According to PBEsol, Pt at the Cu/TiN coincidence phase boundary with (111) planes facing each other and Ti-terminated TiN (areal solute density 1/0.66 nm⁻², commensurate 4:3 surface cells, θ = 30°, ε(TiN) = -2.4%, -2.4%) (remark: not checked against measurements; an idealized interface, with no sites tried inside the TiN) has an E_seg at the most favorable segregation site, relative to a substitutional site in bulk Cu (negative if bound) of -0.48 eV. According to LC-ωPBE-D3(BJ)/SMD//B3LYP-D4, Si-O bond breaking by F⁻(aq) in SiGe modeled as a SiH(GeH3)2-OH cluster (3 additional explicit water molecules, 1 M etchant, associative mechanism) (remark: this method missed its lab check; in ωB97M-V/SMD it lies below a neighboring minimum, so is no barrier from that side) has a relative Gibbs energy of TS2 at 25 °C (Si-O cleavage and 2 H transfers, separated reactants set to zero) of 91.8 kJ mol⁻¹. At the rev-vdW-DF2//r2SCAN+rVV10 level, the reaction C5H5* + H* → CpH (ligand's removal by adsorbed hydrogen; following CpH → C5H5* + H*) on pristine Al(111) surface (slab model with a 1.10 nm² lateral cell) (remark: not checked against measurements) shows an activation energy barrier (E_a) of 0.65 eV, a barrier for the back reaction of the adsorbed products of 0.97 eV and an overall activation energy, largest rise from any state to a later one, with desorption included of 0.76 eV. According to r2SCAN, substitutional Si on the Y site next to substitutional F on the O site in C-type yttria (charge +2, C1 symmetry, local vibrational mode: the 2nd highest of 4) (remark: its lab check passed, but had no case like this) has a ²⁸Si→³⁰Si isotope shift of the harmonic frequency for the defect's Si atom of -11.8 cm-1. At the RPBE//r2SCAN+rVV10 level, a neutral Zn atom on Ga's site in clean GaAs(110) with its in-plane lattice constants changed by +3.0% (slab model with a 1.44 nm² lateral cell) (remark: r2SCAN+rVV10 missed its lab check) shows a segregation energy from the sixth atomic layer to the top atomic layer, negative if favourable of -0.13 eV, a 6th-to-2nd-layer segregation energy, negative when segregation is favoured of 0.01 eV, a segregation energy from the 6th to the 3rd atomic layer, negative if favorable of -0.02 eV and a segregation energy from the sixth to the fourth atomic layer, negative if favourable of -0.01 eV. At the PBEsol level, the O_N substitutional defect at the Σ5 (310)[001] STGB in B1-type TiN (Γ = 1/0.57 atoms/nm²) (remark: not checked against measurements) shows a solute-induced change in the work of separation per solute atom in the Rice-Wang model, solute staying where cleavage leaves it (negative = embrittling) of 0.35 eV. At the PBE0-D3(BJ)/SMD//B3LYP-D4 level, the Ge-Ge bond of GeH(OH)2-GeH3, a cluster model of Ge, cleaved in water by acid hydrolysis with H3O⁺ (adduct-free direct pathway, 1 M etchant, 3 added explicit waters) (remark: this method missed its lab check; probably too high, as the hydronium must stay beside the bond) shows a ΔG of the reactant complex vs. separated reactants (25 °C) of 20.2 kJ mol⁻¹, a relative Gibbs free energy of transition state 1 at 25 °C (Ge–O bond making, Ge–Ge bond breaking and H transfer, separated reactants = 0) of 187.5 kJ mol⁻¹, a free energy at 25 °C of the bond-cleaved intermediate with a new group on the centre, relative to the isolated reactants of 168.9 kJ mol⁻¹ and a product-complex free energy at 25 °C, referenced to the free reactants of 29.6 kJ mol⁻¹. According to r2SCAN, substitutional Al on the Sc site in cubic scandia in Ia-3 (Sc site in a shell of 6 O, mean radius 2.12 Å, charge states +1 and 0 with net moments of 1 μB and 0 μB respectively, the 0 state being metastable) has a mass-weighted displacement ΔQ between charge states +1 and 0 of 2.51 amu^½ Å and a largest atom displacement on changing charge state, +1/0 of 0.37 Å. According to PBEsol ΔSCF on r2SCAN+rVV10 geometries, a surface Ta atom (bonded to 10 Ta, and to C and O of the adsorbate; 0.1 Å above the adsorbate-free surface's top heavy atom; one of 3 alike) beside reacted CO2 (split into CO (on Ta) and O (on Ta)) on adsorbate-free Ta(110) (coverage 0.81 × 10¹⁴ cm⁻²) (remark: other products may be lower) has a BE(Ta 4f7/2) relative to the Fermi edge with single-line experimental calibration of 22.21 eV and a Ta 4f7/2 binding energy shift relative to the substrate peak of 0.64 eV. At the r2SCAN with a full core hole level, an O atom (neighbours Ga at 1.84 Å (which has 4 O), Ga at 1.90 Å (5 O), In at 2.13 Å (5 O)) in amorphous In-Ga oxide (In:Ga = 1:5) (defect-free, quenched sample 5, 1 eV broadening, energy scale calibrated to ZnO's measured peak) (remark: not checked against measurements; a learned potential made the glass) shows an O K-edge σ_abs at peak 1 of 2 of 1.16 Mb and an O K-edge absorption cross section at the 2nd of 2 peaks of 1.06 Mb. At the r2SCAN level, a gallium vacancy near the interface of SiO2 with the (1-100) surface of GaN (6.3-Å depth into GaN relative to interface 1, bonded to 4 N atoms) (remark: one site in one model; the defect moves or rebonds away from this site; the same calculation in HSE06 missed its lab check) shows an energy of the +3/0 transition level relative to the valence-band edge of GaN of 0.13 eV. At the rev-vdW-DF2 with HSE06 band edges level, a Zn interstitial defect in alpha-bismuth(III) selenide (Δμ_i = 0 for all elements, relative to the elemental phases) (remark: a lower state may be missing; not checked against measurements) shows a formation energy with the Fermi level at midgap of -0.49 eV and a thermodynamically stable charge state at E_F = E_VBM + E_g/2 of 2 e. At the ωB97M-V//r2SCAN+rVV10 level, the etch step *SnF + *O + HF(g) + H2O(g) → *SnF-F + *O-H + H2O(g), where F is shared with Sn and Sn (HF splitting its H-F bond over SnF and O, with H2O as the proton's relay) on F-terminated rutile SnO2(110) with terminal and bridging fluorine densities of 4.7 and 4.7 nm⁻², respectively (periodic surface cell, 1.29 nm² in area) (remark: not checked against measurements; a barrierless path may exist; a higher saddle may lie on the way; sensitive to the slab's thickness; the products lie above the transition state; the saddle covers only a later part of the step) shows a transition-state energy relative to the initial state of the path of 0.15 eV and a transition state energy with respect to the separated reactants of -0.96 eV. At the RPBE//rev-vdW-DF2 level, cyclo[C(CHCH2)CHCHCHCH]_ads → cyclo[C(CHCH)CHCHCHCH]_ads + H_ads at the Al/Ru-terminated RuAl(110) surface (remark: not checked against measurements) shows a surface reaction energy ΔE, each adsorbate in its own cell of -0.18 eV. According to HSE06, substitutional Ge on the Al site next to substitutional Ge on the Al site in sapphire (aluminum oxide) (charge -1, spin 1/2, about C1 symmetry, nucleus: O with 3 Al at 1.85 to 1.98 Å and 1 Ge at 2.14 Å, 2.14 Å from the atom with the most spin) (remark: this charge is never the stable one) has a ¹⁷O Fermi contact term of -41.9 MHz, an anisotropic ¹⁷O hyperfine coupling constant b (A∥ = a + 2b) of -8.20 MHz, a C_Q(¹⁷O) of 2.32 MHz, an electric field gradient asymmetry parameter of 0.34, a Voronoi spin population of the atom of 0.050 electrons and a N_s↑ − N_s↓ in the atom's PAW sphere of 0.005 electrons. At the HISS level, substitutional Au on the Hf site in ordered Hf0.5Zr0.5O2 in Pc (M_tot = 0 μ_B at q = -3, M_tot = 1 μ_B at q = -4) (remark: it has rearranged away from the named sites; one charge is never the lowest (negative U); from an extrapolated curve; such values missed their lab check) shows a Franck–Condon energy E_FC in final charge state -4, from the ground-state geometry of initial charge state -3 of 1.60 eV and an electron–phonon coupling strength (Huang–Rhys factor) in charge state -4, from the geometry of charge state -3 of 65. At the harmonic transition-state theory on RPBE//rev-vdW-DF2 level, the reaction AlH2(N(CH3)3)* → AlH2* + N(CH3)3* on Al-terminated D023-ZrAl3(110) shows a log10 of the rate constant of the forward reaction in s⁻¹ at 200 °C of 7.9, a log10 of the rate constant of the forward reaction in s⁻¹ at 300 °C of 8.9, a log10 of the rate constant of the forward reaction in s⁻¹ at 400 °C of 9.6 and a log10 of the site-normalized backward rate constant in s⁻¹ at unit coverages, 300 °C of 8.8. According to r2SCAN+rVV10, the reaction P-O + CH3OH → P-OCH3 + H-O of one molecule with one P-O bond in P-doped silica glass (PSG, atomic P/Si = 1/8, Si32P4O74 supercell) (activated complex at one representative 1.56 Å bond, target P linked to 4 O, leaving-group O linked to 1 P and 1 Si at 144° to that bond) (remark: the glass is a bond-switching model; the highest of 2 saddles; the H passes by way of another atom; a higher saddle may lie on the way) has a ν_imag (rest of the glass frozen) of 1209 cm-1, a P(attacked)–O(leaving) distance of 1.61 Å, a distance of the molecule's oxygen atom from the attacked phosphorus atom of 1.98 Å, a distance between the attacking molecule's oxygen and the transferring hydrogen of 1.17 Å and an O···H distance (leaving atom to transferred atom) of 3.38 Å. According to r2SCAN, an In atom (bonded to 5 O; 2.97 Å from the defect) at interstitial H (charge +1; as a hydroxyl; nearest metals Ga at 2.3 Å, Zn at 2.3 Å, Zn at 2.7 Å, Ga at 2.8 Å and In at 3.0 Å) in low-density amorphous InGaZnO4 (5.53 g/cm³) (remark: not checked against measurements; a learned potential made the glass; without the cell's charged background, about 0.2 eV higher per unit of positive charge; with the core hole its sign may differ) has a ΔE_B(In 1s, initial state) with respect to the pristine-film In average of 0.12 eV and an initial-state ΔBE(In 1s) vs. the same atom without the defect of 0.17 eV. At the HSE06 level, substitutional Ag on the Mg site in magnesia (M_tot = 1 μ_B at q = 0, M_tot = 0 μ_B at q = -1) (remark: such values missed their lab check) shows an emission FWHM at 0 K for electron capture in charge state 0 of 0.73 eV and a luminescence band width at 0 K for capture of a hole by the defect with charge -1 of 0.66 eV. According to RPBE on r2SCAN geometries, vacancy-mediated migration of Bi in zirconium in P63/mmc (substitutional on the Zr site, paired with V_Zr) (remark: the same calculation in r2SCAN missed its lab check on differences between solutes) has an E_a for diffusion, equilibrium c_v of 2.49 eV and an activation energy of diffusion at a fixed vacancy concentration of 0.44 eV. According to RPBE on r2SCAN+rVV10 geometries, a shorted capacitor of tetragonal (P42/nmc) HfO2 (100) between O-ended RuO2(100) electrodes (8 cation planes thick, clamped to the polar phase's lattice, pseudocubic indices, fourfold axis in the plane along the polar phase's long axis, rutile RuO2 strained to fit the film, abrupt single-domain model) (remark: not checked against measurements; the film's middle turned polar; an electrode reconstructed) has an abs(E_z) in the film of 0.4 MV/cm. According to r2SCAN, an O atom (bonded to 3 In and 1 Zn; 3.19 Å from the defect) at an O vacancy (charge +2; the missing O was bonded to 4 In; nearest metals In at 2.3 Å, In at 2.5 Å, In at 2.6 Å, In at 2.9 Å and In at 3.2 Å) in non-crystalline In–Ga–Zn oxide with [In]:[Ga]:[Zn] = 3:2:1 (remark: such values missed their lab check; a learned potential made the glass; the sign means little, as η is near 1) has a ¹⁷O NMR quadrupolar coupling parameter C_Q of -2.46 MHz and a quadrupolar asymmetry parameter η_Q of 0.93. According to HSE06, a Si-on-N antisite defect next to substitutional Mg on the Si site in beta-silicon nitride (charge 0, spin 1/2, on the N site with 3 Si at a mean 1.73 Å, about Cs symmetry, nucleus: Si with 3 N at 1.87 to 1.99 Å, part of the defect, 4.6 Å from the atom with the most spin) (remark: the isotropic part lacks core polarization) has an isotropic hyperfine interaction with the ²⁹Si nucleus of -0.26 MHz and an anisotropic ²⁹Si hyperfine constant b (A∥ = a + 2b) of 0.16 MHz.